Calculated properties

1. monoclinic aluminium niobate, +1.2% uniaxial strain along [100]: LAK cell volume per atom 12.0 Å3/atom
2. TiCo2Al (#123): r2SCAN meta-GGA K0 177 GPa
3. ordered In1.5Ga0.5O3 (#146), -1% biaxial strain in the (0001) plane: GGA-PBEsol calculated E_gap 1.40 eV
4. Ta2VMn (#10), -2% biaxial strain in the (001) plane: DFT-LDA electronic density of states near the Fermi level (within about 0.2 eV) 0.902 states/eV per atom, ⟨vF⟩ 3.971 10⁵ m/s, ⟨σ∥⟩ (tension positive) -5.768 GPa
5. ordered Cd0.5Hg0.5S0.5Se0.5 (#156): DFT-LDA (remark: without LO-TO splitting) highest-frequency Γ mode without LO–TO splitting 267 cm-1
6. RuNiAl2 (#65): GGA-PBEsol longest Ni bond length in the first coordination shell 3.025 Å
7. TiWO5 (#31), -0.75% biaxial strain in the (100) plane: GGA-PBE length of lattice vector a 3.830 Å, unit cell dimension b 3.889 Å, c-axis length 12.60 Å, density ρ 5.518 g/cc, mean NN distance 1.817 Å, distance from tungsten to the closest atom in its first coordination shell 1.778 Å
8. HfMoN2 (P-3m1), -3% biaxial strain in the (10-10) plane: GGA-PBE electronic density of states near the Fermi level (within about 0.2 eV) 0.320 states/eV per atom, E(ε) − E(0) 41.43 meV atom⁻¹, ⟨σ∥⟩ (tension positive) -20.39 GPa